compound, symmetry, system, functional, remark, direction-averaged surface stress (tensile positive) [N/m]
Ni2Si3 (10-10) surface, P63/mmc, "top layer a half-occupied layer of Si, then NiSi", r²SCAN, -, -1.2
Pd5InSe (101) surface, P4/mmm, "top layer a half-occupied layer of Pd, then Pd and Pd", r²SCAN, -, 1.3
Bi5Cu4S10 (001) surface, C2/m, "top layer S, then Cu", r²SCAN, -, 0.2
trizinc diantimonide (001) surface, C2/m, "top layer Zn, then Sb", r2SCAN+rVV10, -, 0.8
AgHg2AlTe4 (110) surface, I-42m, "top layer a half-occupied layer of Hg, then Te", r2SCAN+rVV10, -, 0.3
Pr6RuBr10 (001) surface, P-1, "top layer Br, then Br, Br and Pr", r2SCAN+rVV10, 4f levels left out, 0.1
Cs3SmP2S8 (100) surface, P21/c, "top layer Cs, then S", r2SCAN+rVV10, 4f levels left out, 0.0
langasite-type Ba3Zn3(TeO6)(PO4)2 (10-10) surface, -, "top layer O, then Ba", r²SCAN, -, 0.2
MgAl2Si2 (10-11) surface, P-3m1, "top layer Al, then Si", r²SCAN, -, 0.7
nickel arsenic sulfide (210) surface, P213, "top layer 2 As, then 2 Ni", r²SCAN, -, 1.0
ordered NiGe0.75Si0.25 (001) surface, P21/m, "top layer Ge, then Ni and Ni", r²SCAN, -, 0.5
CuSi2P3 (100) surface, Imm2, "top layer CuSi2P3, then CuSi2P3", r²SCAN, -, 1.6